{"compound": "NaSe (sodium selenide)", "space_group": "P6_3/mmc", "system": "(11-20) surface, 11.6 Å film", "method": "HSE06 hybrid DFT", "calculated smallest direct gap [eV]": 1.581}
{"compound": "Au-Pd-Sn compound Au2Pd3Sn2", "space_group": "C2/m", "system": "(001) surface, 19.6 Å film", "method": "DFT (PBEsol)", "work function [eV]": 4.61}
{"compound": "Ag-Cu compound AgCu7", "space_group": "P2/m", "system": "neutral Ag vacancy (V_Ag), 32-atom cell, Cu-rich", "method": "r2SCAN+D4", "formation energy [eV]": 1.09}
{"compound": "AgSbTe", "space_group": "C2/m", "method": "PET-OMat-S (machine-learned potential)", "volume [Å³/atom]": 29.5}